PET-MAD-S 1.6 (machine-learned potential) run on monoclinic VWGe4 (space group C2/m) finished: ΔE_f = 0.03 eV/atom
GGA-PBEsol run on monoclinic BaCu4P2 (space group C2/m) finished: ΔE_f = -0.45 eV/atom
GGA-PBEsol run on SrHOI (space group P63mc) finished: ΔE_f = -1.96 eV/atom
r2SCAN+rVV10 run on monoclinic CoCr2Te4 (space group C2/m) (remark: doubtful: it includes the strain energy of another functional's geometry) finished: ΔE_f = -0.34 eV/atom